Simulation summary

- UCo2Ge2 (space group I4/mmm), biaxial ε_∥ = +2.4%, (001) plane: GGA-PBEsol lowest optical phonon at the zone centre (negative if imaginary) 94.28 cm⁻¹
- C6H3I3 (space group P212121), at 6 GPa: PET-MAD-S 1.6+D3(BJ) (machine-learned potential) lowest optical phonon at the zone centre (negative if imaginary) 39.13 cm⁻¹
- OsSbP (space group Pmn2_1): GGA-PBEsol lowest optical phonon at the zone centre (negative if imaginary) 99.29 cm⁻¹
- Pb6MoW3O18 (space group R3): MACE-MPA-0 (machine-learned potential) lowest optical phonon at the zone centre (negative if imaginary) 38.32 cm⁻¹